First-principles data

compound & symmetry & case & measured & functional & remark & result \\
\hline
MgLaPtGe2 & I-4m2 & - & - & HSE06 hybrid DFT & - & energy of formation -0.93 eV/atom \\
Ga & R-3m & - & - & PET-OMat-S (machine-learned potential) & - & lowest optical phonon at the zone centre (negative if imaginary) 56.57 cm⁻¹ \\
YScV2O8 & I-4 & - & - & PET-OMAD-S (machine-learned potential) & - & bulk modulus 158 GPa \\
Si5CGe4 & I-4m2 & at 12 GPa & - & HSE12s & - & density of states within about 0.2 eV of the Fermi level 0.023 states/eV per atom \\
Y2Mn2CoCuGe4 & C222 & - & - & optB88-vdW & doubtful: it includes the strain energy of another functional's geometry & energy of formation -0.49 eV/atom \\
YTiBr2Cl4 & P1 & - & - & r2SCAN+D3(BJ) & - & density 3.181 g/cm³; mean distance to the nearest neighbour 2.494 Å; lattice constant a 6.453 Å; lattice constant b 6.522 Å; lattice constant c 6.567 Å; mean distance from Y to its 6 nearest neighbours 2.686 Å \\
NiAs-type MgTe & - & +0.5% biaxial strain in the (0001) plane & unstrained MgTe (zincblende, F-43m): band gap = 3.4 eV (direct, low temperature) & evGW0@r2SCAN & - & calculated smallest direct gap 3.236 eV \\
α-NaFeO2-type SrHfN2 & - & - & - & r2SCAN meta-GGA & - & energy of formation -1.67 eV/atom \\
KTlI2 & R3m & - & - & r2SCAN+SOC & - & volume 44.4 Å³/atom \\
Ca2RhN2 & I4/mmm & - & - & GGA-PBEsol & - & density of states within about 0.2 eV of the Fermi level 0.687 states/eV per atom; shear modulus (Hill average) 49.86 GPa; Young's modulus (Hill average) 126.9 GPa; elastic constant C11 122.5 GPa; elastic constant C12 66.64 GPa; elastic constant C13 61.58 GPa \\
MnCoP4 & P2/m & - & - & r2SCAN meta-GGA & - & net moment 0.16 μB/atom \\
InGaAl2Sb4 & Pmm2 & - & - & PET-MAD-S 1.6 (machine-learned potential) & - & bulk modulus 48 GPa \\